Simulation summary

Calculations on Ca₂SSe (space group P4/mmm, No. 123) with B3PW91 yield a computed E_gap of 3.6 eV.
In the lab, unstrained SiC (3C, F-43m) shows a band gap of 2.2 eV (298 K). Calculations on 3C-SiC (space group F-43m) (+0.5% biaxial strain in the (111) plane) with CAM-B3LYP yield a computed E_gap of 5.4 eV.
Calculations on CaSrRa₂Br₈ (space group C2/m, No. 12) with HSE06 yield a computed E_gap of 5.1 eV.
When unstrained HZnOF (Pna21) is measured, the optical gap is 3.25 eV (298 K, indirect transition assumed, UV-Vis Tauc plot). With HSE06, we obtain for HZnOF (space group Pnma, No. 62) (+1.5% shear strain between [100] and [010]) a computed E_gap of 4.8 eV.